Formula  Symmetry  Method  Remark  Heat of formation [eV/atom]  experimental value
TaW2Ru2  I4/mmm, no. 139  HSE06  doubtful: it includes the strain energy of another functional's geometry  0.10  -
TiAgCuSn  F-43m  SCAN  -  0.03  -
CaZn7O8  P3m1, no. 156  SevenNet-l3i5 (machine-learned potential)  -  -1.60  -
IrPtAl4  C2/m  optB88-vdW  -  -0.71  -
ordered Sr2Sn0.5Ge0.5O4  C2/m, no. 12  HSE06  doubtful: it includes the strain energy of another functional's geometry  -2.46  -
ordered In0.5Ga0.5S0.5Te0.5  P-3m1, no. 164  HSE06+D3(BJ)  -  -0.46  -
TiC  P-6m2  SCAN  -  -0.29  TiC (B1, Fm-3m): formation enthalpy -43.9 kcal/mol (298 K)
ScAgPdIn  F-43m, no. 216  HSE06  -  -0.68  -
Cr3Si-type Mo3Pt  -  HSE06  -  -0.07  -
ordered Cd0.75Zn0.25Se0.25Te0.75  R3m, no. 160  PBEsol  -  -0.42  -
chalcopyrite BeSiN2  -  PET-MAD-S 1.6 (machine-learned potential)  -  -1.43  -
Hf3Zr2S6Se4  P3m1  rVV10  -  -1.53  -
Au4Zn2Al  I4/mmm, no. 139  r2SCAN  -  -0.23  -
Na2AgAsTe4  I-4  rev-vdW-DF2  -  -0.26  -
Hg2Sn2As3Sb  C2  LDA  doubtful: it includes the strain energy of another functional's geometry  0.02  -
ordered Ba0.5Sr0.5IBr  Pmn2_1, no. 31  rev-vdW-DF2  doubtful: it includes the strain energy of another functional's geometry  -2.31  -